rhombohedral Li4Mg2AuGa in R3m, (11-20) surface, 11.5 Å film | WC | work function: 3.38 eV
TaAsBr, neutral As vacancy in a sheet, 36-atom cell | GGA-PBE (remark: doubtful) | work function: 3.79 eV
HfSiC2 in P3m1, Al substituting for Si (site 3 of 3), 1 in 9 | HSE03 | calculated widest gap near the Fermi level: 1.099 eV | calculated gap between filled and empty levels: 0.000 eV
tetragonal RuCuAl4 in P4/mmm, neutral Ru vacancy, 24-atom cell | GGA-PBE | mean outward shift of the defect site's first shell of neighbours: -0.056 Å | largest shift of a host atom: 0.061 Å
cubic NiAsSe in P2_13, neutral Se-on-Ni antisite, 24-atom cell, from the pure elements | GGA-PBE | formation energy: 1.98 eV
hexagonal Ni6AsP2 in P-6 | GGA-PBEsol | formation energy: -0.46 eV/atom
monoclinic Bi2Sb2Se3Te3 in Cm, (010) surface, 6.3 Å film | GGA-PBE | ionization potential: 4.86 eV
triclinic PbBiSbO3S3 in P1 | GGA-PBEsol (remark: doubtful: the gap is so narrow that the bands may be inverted) | hole mass (harmonic mean over directions): 0.949 m_e